the reaction Mo((CH3)3CN)2(N(CH3)2)2* → Mo((CH3)3CN)(N(CH3)2)2* + (CH3)3CN* on Mo/N-terminated β-Mo2N(001) was studied in rev-vdW-DF2 (remark: the program warned about an electronic state), where its dTS(Mo-N), breaking bond equals 3.48 Å, its ν‡ (magnitude of the imaginary frequency, fixed slab) equals 124 cm-1, its transition-state net Bader charge of the adsorbate equals -1.51 e and its ZPVE correction to the forward barrier height equals -0.02 eV.
MoO((CH₃)₃CN)* decomposition to MoO* and (CH₃)₃CN* over Mo(321) was studied in rev-vdW-DF2, where its dTS(Mo-N), breaking bond equals 2.66 Å, its ν‡ (magnitude of the imaginary frequency, fixed slab) equals 152 cm-1, its transition-state net Bader charge of the adsorbate equals -1.56 e and its ZPVE correction to the forward barrier height equals -0.02 eV.